## K₃In₂P₃ (space group Cmcm)
r2SCAN+rVV10 results
dE_g/dP: 19.6 meV/GPa
calculated band gap volume deformation potential: -0.53 eV
calculated logarithmic volume derivative of the minimum direct bandgap: -0.53 eV
B: 27.1 GPa

## potassium strontium orthovanadate (KSrVO₄) (space group Pnma)
DFT (r2SCAN) results
dE_g/dP: 10.6 meV/GPa
calculated band gap volume deformation potential: -0.63 eV
calculated logarithmic volume derivative of the minimum direct bandgap: -0.49 eV
B: 59.6 GPa

## KBa₄Sb₃O (space group I4/mcm)
r2SCAN+rVV10 results
dE_g/dP: 21.4 meV/GPa
calculated band gap volume deformation potential: -0.63 eV
calculated logarithmic volume derivative of the minimum direct bandgap: 0.01 eV
B: 29.3 GPa

## KCr₃S₅ (space group C2/m)
DFT (r2SCAN) results
dE_g/dP: -22.0 meV/GPa
calculated band gap volume deformation potential: 1.22 eV
calculated logarithmic volume derivative of the minimum direct bandgap: 1.06 eV
d ln M/d ln V: 0.30
B: 55.4 GPa

## In₂Sn₂O₇ (space group Fd3̄m)
DFT (r2SCAN) results
dE_g/dP: 36.7 meV/GPa
calculated band gap volume deformation potential: -6.88 eV
calculated logarithmic volume derivative of the minimum direct bandgap: -6.88 eV
B: 187 GPa

## C₁₁H₂₄BrNO₂ (space group P1̄)
r2SCAN+rVV10 results
dE_g/dP: 10.9 meV/GPa
calculated band gap volume deformation potential: -0.12 eV
calculated logarithmic volume derivative of the minimum direct bandgap: -0.12 eV
B: 11.4 GPa

## HoWO4Br (space group P-1)
DFT (r2SCAN) results
remark: 4f levels left out
dE_g/dP: -25.1 meV/GPa
calculated band gap volume deformation potential: 1.43 eV
calculated logarithmic volume derivative of the minimum direct bandgap: 1.66 eV
B: 57.1 GPa

## TiGe₂O₆ (space group C2/c)
DFT (r2SCAN) results
dE_g/dP: 16.4 meV/GPa
calculated band gap volume deformation potential: -1.56 eV
calculated logarithmic volume derivative of the minimum direct bandgap: -2.03 eV
B: 95.5 GPa